According to rMS-RPBEl, Sr2Sc4S5O3 (Amm2, #38) (remark: doubtful: it includes the strain energy of another functional's geometry) has an energy of mixing from SrSc2O4 and SrSc2S4 in the Cmcm structure of 121.9 meV/atom.